{"formula": "NbSe7F48", "sg": "No. 148", "xc": "r2SCAN", "shear modulus G [GPa]": 3, "E [GPa]": 8}
{"formula": "Ti2C", "sg": "R-3m", "case": "(10-17) surface", "xc": "r2SCAN", "specific surface energy [J m-2]": 2.16}
{"formula": "Ra4Ti3O10", "sg": "No. 42", "case": "(010) face", "xc": "r2SCAN", "IP [eV]": 3.05}
{"formula": "ScAl2Ge", "sg": "No. 139", "xc": "a learned potential, on slabs that it relaxed and DFT didn't", "average surface energy of the equilibrium crystal shape from slabs relaxed with a machine-learned potential rather than DFT [J m-2]": 1.381, "area fraction of the dominant facet family in the Wulff shape (MLIP-relaxed slabs, no DFT relaxation) [%]": 24, "flatness of the equilibrium crystal shape from slabs relaxed with a machine-learning potential rather than DFT": 1, "elongation of the equilibrium crystal shape from slabs relaxed with a machine-learned potential rather than DFT": 1.05, "sphericity Ψ of the Wulff construction from slabs optimized with a machine-learned interatomic potential and not with DFT": 0.97}
{"formula": "HfZr", "sg": "No. 187", "case": "(10-11) face", "xc": "r2SCAN", "remark": "on the Hf side of (10−11), O nearest to Hf and Zr, H to Zr", "r2SCAN H2O* dissociation barrier [eV]": 0.15, "ETS(H2O dissociation, r²SCAN) [eV]": -0.837}
{"formula": "Ti4NbN4", "sg": "No. 87", "xc": "r2SCAN", "elongation of the crystal's equilibrium form": 1, "ECS flatness": 1.06, "fractional area of the dominant set of symmetry-equivalent faces on the Wulff polyhedron [%]": 65, "weighted surface energy of the Wulff shape [J m-2]": 1.703, "E_form (5 nm NP) [eV atom⁻¹]": -1.540, "sphericity (Wulff construction)": 0.81}
{"formula": "ReOs", "sg": "No. 187", "xc": "r2SCAN", "V/N [Å³/atom]": 14.3}
{"formula": "Cu3Au4", "sg": "No. 139", "case": "(103) face", "xc": "RPBE", "specific surface energy [J m-2]": 0.77}
{"formula": "LaV47N24", "sg": "No. 8", "xc": "r2SCAN", "bulk modulus K [GPa]": 271}
{"formula": "TbZnGe", "sg": "P63/mmc", "xc": "r2SCAN+rVV10", "remark": "4f moments left out", "net magnetic moment μ [μB per atom]": 0.00}
{"formula": "quadruple perovskite YCu3Mn4O12", "xc": "r2SCAN", "elongation of the crystal's equilibrium form": 1, "ECS flatness": 1, "weighted surface energy of the Wulff shape [J m-2]": 1.521, "E_form (5 nm NP) [eV atom⁻¹]": -1.811, "sphericity (Wulff construction)": 0.97}
{"formula": "LiBaSb", "sg": "P63/mmc", "case": "(11-24) surface", "xc": "r2SCAN+rVV10", "specific surface energy [J m-2]": 0.69}
{"formula": "Fe5Pd7", "sg": "No. 123", "case": "(113) face", "xc": "PBEsol", "specific surface energy [J m-2]": 1.90}
{"formula": "KBaVS4", "sg": "Pnma", "xc": "r2SCAN+rVV10", "bulk modulus K [GPa]": 32}
{"formula": "Co2TiSi", "sg": "No. 225", "xc": "r2SCAN", "transport spin polarization (negative if minority spins dominate) [%]": 100, "smallest unscreened plasma frequency for any polarisation direction [eV]": 2.99, "maximum directional plasma frequency ωp,max [eV]": 2.99, "product of bulk resistivity and electron mean free path [10⁻¹⁶ Ω m²]": 25.0, "(ρλ)_min (best transport axis) [10⁻¹⁶ Ω m²]": 25.0, "highest ρλ among the transport axes [10⁻¹⁶ Ω m²]": 25.0}
{"formula": "CuZnGaSe3", "sg": "No. 122", "xc": "r2SCAN+rVV10", "bulk modulus K [GPa]": 71}